First-principles data

Hf1 O4 Zr1 [P21/c], temperature: 300, mass of: Zr, mass: 178.5
functional: Boltzmann equation in r2SCAN, with Zr's mass set to 178.5
relative coherence contribution to the lattice thermal conductivity at room temperature (BTE, r2SCAN, one element's mass changed): 3.07 %
r2SCAN BTE 4ph share of heat-carrying phonon scattering at room temperature with mass substitution on one element: 6.5 %
phonon MFP at 50% κL accumulation at room temperature from the r2SCAN BTE with the atomic mass of one element modified: 31.5 nm
lattice thermal conductivity along the a axis at room temperature from the Boltzmann transport equation in r2SCAN with the atomic mass of one element changed: 17.16 W/m-K
κL along b at room temperature (r2SCAN, phonon BTE, modified mass for one element): 15.05 W/m-K
κL along c at room temperature (r2SCAN BTE, mass of one atomic species changed): 17.47 W/m-K

As4 K2 Si1 Zn3 [C222], temperature: 300, grain: 50, mass of: Zn, mass: 16.0
functional: Boltzmann equation in r2SCAN, with Zn's mass set to 16
relative coherence contribution to the lattice thermal conductivity at room temperature (BTE, r2SCAN, one element's mass changed): 13.93 %
r2SCAN BTE 4ph share of heat-carrying phonon scattering at room temperature with mass substitution on one element: 14.9 %
phonon MFP at 50% κL accumulation at room temperature from the r2SCAN BTE with the atomic mass of one element modified: 8.5 nm
lattice thermal conductivity along the a axis at room temperature from the Boltzmann transport equation in r2SCAN with the atomic mass of one element changed: 2.44 W/m-K
κL along b at room temperature (r2SCAN, phonon BTE, modified mass for one element): 0.77 W/m-K
κL along c at room temperature (r2SCAN BTE, mass of one atomic species changed): 2.42 W/m-K

alpha-LiAlO2 [R-3m], temperature: 300, mass of: Li, mass: 1.0
functional: Boltzmann equation in r2SCAN, with Li's mass set to 1
relative coherence contribution to the lattice thermal conductivity at room temperature (BTE, r2SCAN, one element's mass changed): 0.45 %
r2SCAN BTE 4ph share of heat-carrying phonon scattering at room temperature with mass substitution on one element: 5.7 %
phonon MFP at 50% κL accumulation at room temperature from the r2SCAN BTE with the atomic mass of one element modified: 34.2 nm
lattice thermal conductivity along the a axis at room temperature from the Boltzmann transport equation in r2SCAN with the atomic mass of one element changed: 64.36 W/m-K
κL along b at room temperature (r2SCAN, phonon BTE, modified mass for one element): 64.36 W/m-K
κL along c at room temperature (r2SCAN BTE, mass of one atomic species changed): 24.71 W/m-K

Li1 N3 Si2 [Cmc21], temperature: 300, mass of: Li, mass: 23.0
functional: Boltzmann equation in r2SCAN, with Li's mass set to 23
relative coherence contribution to the lattice thermal conductivity at room temperature (BTE, r2SCAN, one element's mass changed): 1.44 %
r2SCAN BTE 4ph share of heat-carrying phonon scattering at room temperature with mass substitution on one element: 6.8 %
phonon MFP at 50% κL accumulation at room temperature from the r2SCAN BTE with the atomic mass of one element modified: 187.5 nm
lattice thermal conductivity along the a axis at room temperature from the Boltzmann transport equation in r2SCAN with the atomic mass of one element changed: 26.09 W/m-K
κL along b at room temperature (r2SCAN, phonon BTE, modified mass for one element): 31.98 W/m-K
κL along c at room temperature (r2SCAN BTE, mass of one atomic species changed): 33.30 W/m-K

Bi1 Ga2 Se4 [P4/nnc], temperature: 300, mass of: Se, mass: 32.1
functional: Boltzmann equation in r2SCAN+rVV10, with Se's mass set to 32.1
relative coherence contribution to the lattice thermal conductivity at room temperature (BTE, r2SCAN, one element's mass changed): 4.40 %
r2SCAN BTE 4ph share of heat-carrying phonon scattering at room temperature with mass substitution on one element: 5.8 %
phonon MFP at 50% κL accumulation at room temperature from the r2SCAN BTE with the atomic mass of one element modified: 57.5 nm
lattice thermal conductivity along the a axis at room temperature from the Boltzmann transport equation in r2SCAN with the atomic mass of one element changed: 2.70 W/m-K
κL along b at room temperature (r2SCAN, phonon BTE, modified mass for one element): 2.70 W/m-K
κL along c at room temperature (r2SCAN BTE, mass of one atomic species changed): 5.75 W/m-K

As4 Ca1 Sn2 Zn1 [I-4], temperature: 300, mass of: Ca, mass: 24.3
functional: Boltzmann equation in r2SCAN+rVV10, with Ca's mass set to 24.3
relative coherence contribution to the lattice thermal conductivity at room temperature (BTE, r2SCAN, one element's mass changed): 7.84 %
r2SCAN BTE 4ph share of heat-carrying phonon scattering at room temperature with mass substitution on one element: 13.5 %
phonon MFP at 50% κL accumulation at room temperature from the r2SCAN BTE with the atomic mass of one element modified: 8.7 nm
lattice thermal conductivity along the a axis at room temperature from the Boltzmann transport equation in r2SCAN with the atomic mass of one element changed: 1.70 W/m-K
κL along b at room temperature (r2SCAN, phonon BTE, modified mass for one element): 1.70 W/m-K
κL along c at room temperature (r2SCAN BTE, mass of one atomic species changed): 1.48 W/m-K

Al1 F4 Rb1 [Pmmn], temperature: 300, mass of: Rb, mass: 204.4
functional: Boltzmann equation in r2SCAN, with Rb's mass set to 204.4
relative coherence contribution to the lattice thermal conductivity at room temperature (BTE, r2SCAN, one element's mass changed): 18.41 %
r2SCAN BTE 4ph share of heat-carrying phonon scattering at room temperature with mass substitution on one element: 15.0 %
phonon MFP at 50% κL accumulation at room temperature from the r2SCAN BTE with the atomic mass of one element modified: 2.4 nm
lattice thermal conductivity along the a axis at room temperature from the Boltzmann transport equation in r2SCAN with the atomic mass of one element changed: 3.68 W/m-K
κL along b at room temperature (r2SCAN, phonon BTE, modified mass for one element): 3.78 W/m-K
κL along c at room temperature (r2SCAN BTE, mass of one atomic species changed): 0.84 W/m-K

wurtzite MgTe [P63mc], temperature: 300, mass of: Mg, mass: 127.6
functional: Boltzmann equation in r2SCAN+rVV10, with Mg's mass set to 127.6
relative coherence contribution to the lattice thermal conductivity at room temperature (BTE, r2SCAN, one element's mass changed): 0.51 %
r2SCAN BTE 4ph share of heat-carrying phonon scattering at room temperature with mass substitution on one element: 20.2 %
phonon MFP at 50% κL accumulation at room temperature from the r2SCAN BTE with the atomic mass of one element modified: 114.4 nm
lattice thermal conductivity along the a axis at room temperature from the Boltzmann transport equation in r2SCAN with the atomic mass of one element changed: 7.35 W/m-K
κL along b at room temperature (r2SCAN, phonon BTE, modified mass for one element): 7.35 W/m-K
κL along c at room temperature (r2SCAN BTE, mass of one atomic species changed): 7.68 W/m-K